Calculated properties

* LaHgSn2 (No. 123), (211) facet: r²SCAN workfunction 3.5 eV
* Ag2CuSbTe4 (I-42m), (102) surface: r2SCAN+rVV10 workfunction 5.3 eV
* Sc3MgAu4 (R-3m), (01-18) surface: r2SCAN+rVV10 workfunction 3.8 eV
* NiPdSi2 (No. 26), (110) facet, spin-restricted: r²SCAN workfunction 4.8 eV
* LiMg2Ag2 (No. 63), (130) facet: r²SCAN workfunction 3.3 eV
* hexagonal PdTe, (21-30) facet: r²SCAN workfunction 4.9 eV
* Sc5Ge2 (No. 15), (110) facet: r²SCAN workfunction 3.0 eV
* Ta4SiB (No. 124), (100) facet: r²SCAN workfunction 4.5 eV
* Ni3RhGa4 (No. 123), (111) facet, spin-restricted: GGA-PBEsol workfunction 4.8 eV
* Ti3B4 (Immm), (001) surface: r²SCAN workfunction 3.7 eV
* TmMg3Au2 (No. 189), (10-12) facet: r²SCAN workfunction 3.3 eV
* TiVW2 (No. 71), (012) facet: r²SCAN workfunction 3.8 eV
* Nb3AuZn (No. 198), (110) facet: r²SCAN workfunction 4.3 eV
* Ca2Au6Si3 (R-3c), (10-10) surface: r²SCAN workfunction 4.2 eV
* Nb6RhPd (No. 200), (312) facet: r²SCAN workfunction 3.9 eV
* TbNi2Si2 (No. 139), (112) facet, spin-restricted: r²SCAN workfunction 4.3 eV
* PaZnGa (No. 194), (11-20) facet: r²SCAN workfunction 3.8 eV
* Nb2Rh5 (No. 65), (171) facet: r²SCAN workfunction 4.9 eV
* NbMo5 (No. 65), (131) facet: r2SCAN+rVV10 workfunction 4.6 eV
* CdSn2As2 (No. 166), (01-15) facet: r2SCAN+rVV10 workfunction 4.3 eV
* RbPb2Sn2 (No. 139), (112) facet: r2SCAN+rVV10 workfunction 3.8 eV
* SrCdBi2 (No. 139), (105) facet: r2SCAN+rVV10 workfunction 3.7 eV
* Th2PtAs2 (No. 194), (10-12) facet: r2SCAN+rVV10 workfunction 3.1 eV
* Ba5YO6 (No. 12), (001) facet: r2SCAN+rVV10 workfunction 2.7 eV